orthorhombic InPbClI₂ [Cmcm, orthorhombic], isolated sheet, 1 monolayer; r²SCAN+rVV10; ionization potential 5.76 eV
monoclinic MoPAs [C2/m, monoclinic], Te(P), 1 out of 12; r2SCAN; lattice constant a 8.854 angstrom; b-axis lattice constant 3.284 angstrom; lattice parameter c 7.658 angstrom; doped-site bond distance d_avg, averaged over the 6 nearest neighbours 2.700 angstrom; ΔV/V (per-atom volumes) 2.072 %
orthorhombic Ti₃Rh₂NiGaAl₂ [Amm2, orthorhombic]; HSE06; incompressibility 175 GPa
cubic ordered Hf₀.₇₅Zr₀.₂₅RuCo₄ [P-43m, cubic]; PET-OMat-S (machine-learned potential); incompressibility 193 GPa
Cr2NbMoN4 [P3m1]; PBEsol; cell volume per atom 9.1 A^3/atom
tetragonal Au₅CuBi₄ [I4, tetragonal]; HISS; calculated bandgap energy 0.00 eV
Co4Fe4Pd3PtNi4 [C2/m]; r2SCAN; cell volume per atom 12.3 A^3/atom
scheelite-type lutetium orthovanadate, (101) facet, 13.5 Å thin film; r²SCAN+D3(BJ)-ATM; calculated lowest direct bandgap 3.283 eV [measured: bulk LuVO4 (I41/amd): band gap = 3.8 eV (single crystal)]
trigonal InAl₂ [P-3m1, trigonal], (11-20) facet, 7.5 Å thin film; LDA; E_vac − EF 4.04 eV
Fe3Ir8, (100) film, about 8 Å thick ({510} on the underlying cubic axes), with Rh for the outermost Ir; HSEsol; calculated bandgap energy 0.00 eV
BaIr2Sn2, (010) film, about 12 Å thick (on the ordered crystal's own axes); r2SCAN; electronic density of states near the Fermi level (within about 0.2 eV) 0.490 states/eV per atom
cubic barium indium tantalate (Ba₂InTaO₆) [Fm-3m, cubic], Sr(Ba), 1 out of 8; GW (G0W0@r²SCAN); calculated widest DOS gap near the Fermi level EF 6.096 eV; calculated E_LUMO − E_HOMO 6.096 eV
rhombohedral AgSn₂Sb [R-3m, rhombohedral], (11-20) facet, 6.3 Å thin film; PBEsol (remark: doubtful: the cell's symmetry or starting geometry may have kept it from a lower structure); E_surf 0.59 J/m²
tetragonal Hf₂Zr₂O [P4/mmm, tetragonal], v(Hf) (q = 0) (12-fold site), supercell size: 40 atoms; HSE06; electronic density of states near the Fermi level (within about 0.4 eV) 0.571 states/eV per atom
tetragonal Ga₂AlBAs₄ [P-42m, tetragonal], Ge(Al), 1 out of 8; HSE06; calculated widest DOS gap near the Fermi level EF 1.134 eV; calculated E_LUMO − E_HOMO 0.000 eV
trigonal ordered Hg₀.₂₅Zn₀.₇₅S₀.₂₅Te₀.₇₅ [P3m1, trigonal], v(Zn) (q = 0) (next to 3 S and 1 Te), 32-atom simulation cell, with respect to the elemental phases; HSE06 (remark: doubtful: it includes the strain energy of another functional's geometry); formation enthalpy 2.84 eV
HfTi3C2N2 [P4mm]; vdW-DF-C09; calculated bandgap energy 0.00 eV
cubic Ba₃MgO [Pm-3m, cubic]; r2SCAN; lattice constant a 5.597 angstrom; calculated density 4.284 g/cm^3; mean NN distance 3.030 angstrom; average bond length from Mg to its 12 closest atoms 3.958 angstrom
tetragonal TaSiP [P4/nmm, tetragonal], (100) facet, 5.1 Å thin film; HSE06; E_vac − EF 4.92 eV
orthorhombic GeSi₂ [Pmna, orthorhombic], (001) facet, 8.3-Å-thick slab passivated with hydrogen; sX-LDA; ionization potential 5.14 eV
monoclinic CoRh₄PtNi₂ [Cm, monoclinic]; PBEsol; magnetization M 0.57 μ_B/atom
orthorhombic nickel bismuthide (NiBi) [Cmcm, orthorhombic], (100) facet, 3.7 Å thin film; MS-PBEl (remark: doubtful: it includes the strain energy of another functional's geometry); E_surf 0.53 J/m²
tetragonal dihafnium silicide (Hf₂Si) [I4/mcm, tetragonal]; rSCAN; electronic density of states near the Fermi level (within about 0.4 eV) 0.397 states/eV per atom
SnSiO4 [F-43m]; r2SCAN; effective mass of electrons 0.51 m_e
VPt3Zn2, (110) film, about 8 Å thick ({110} on the underlying tetragonal axes), with Pd for the outermost Pt; PBEsol; mean NN distance 2.583 angstrom; out-of-plane distance between the outermost atoms 6.042 angstrom; nearest-neighbor distance between a substituted site and the rest of the film 2.615 angstrom
monoclinic ordered Sn₀.₁₂₅Ge₀.₆₈₇₅Si₀.₁₈₇₅ [Pm, monoclinic], v(Ge) (q = 0) (site 2 of 11), 32-atom simulation cell, with respect to the elemental phases; PBEsol (remark: doubtful: a label or description may not fit the structure that was computed); formation enthalpy 1.43 eV
NbRu3Co2Al4 [P4mm], (110) surface, 6.4 Å film; r2SCAN (remark: doubtful); electronic density of states near the Fermi level (within about 0.2 eV) 0.703 states/eV per atom
tetragonal CeRuSi₃ [I4mm, tetragonal], (100) facet, 8.3 Å thin film; r2SCAN; mean NN distance 2.482 angstrom; film thickness measured between the outermost atomic centers 6.360 angstrom; minimum nearest-neighbour distance 2.291 angstrom
chalcopyrite zinc tin arsenide [I-42d, tetragonal], W(Zn), 1 out of 8; r2SCAN; substitution energy 3.20 eV
MnCo2Sn [Fm-3m]; PBEsol; magnetization M 1.26 μ_B/atom [measured: saturation moment per atom = 1.27 μB]
hexagonal CsSnSb [P6₃mc, hexagonal], Bi(Sb), 1 out of 8; r2SCAN; substitution energy 0.22 eV
monoclinic In₅GaP₂Sb₄ [Cm, monoclinic]; r2SCAN; electronic density of states near the Fermi level (within about 0.4 eV) 0.046 states/eV per atom